Calculated properties

Li interstitial at the interstitial-type Frank partial dislocation in Si (space group Fd-3m) (Burgers vector 1/3⟨111⟩, line along ⟨110⟩, fault plane (111), core structure: 5/7 ring, with every atom fourfold, one defect per 15.4 Å of line) was studied in dielectric-dependent r2SCAN hybrid on r2SCAN geometries (remark: the same calculation in r2SCAN missed its lab check), where its defect–dislocation binding energy for q = +1, positive for attraction equals 0.30 eV. Interstitial N at the core of the basal 30° Shockley partial dislocation with Si core atoms in SiC (space group P63mc) (4H polytype, Burgers vector 1/3⟨1-100⟩, line along ⟨11-20⟩, glide plane (0001), core structure: glide set, with its core atoms paired along the line, one defect per 12.3 Å of line) was studied in r2SCAN (remark: this method missed its lab check in Si), where its defect–dislocation interaction energy, attraction counted as positive, Fermi energy 0.44 eV above the valence band edge equals 2.80 eV and its defect–dislocation interaction energy, attraction counted as positive, Fermi energy 2.44 eV above the valence band edge equals 2.00 eV. Within dielectric-dependent r2SCAN hybrid on r2SCAN geometries, substitutional P on the Ga site at the As-core 30° Shockley partial in GaAs (space group F-43m) (Burgers vector 1/6⟨112⟩, line along ⟨110⟩, glide plane (111), core structure: glide set, with its core atoms paired along the line, one defect per 16.0 Å of line) (remark: the same calculation in r2SCAN missed its lab check in Si) is found to have a binding energy to the dislocation (positive = attractive) for a mid-gap Fermi level, charge state 0 at the core and +2 in the bulk of 0.89 eV.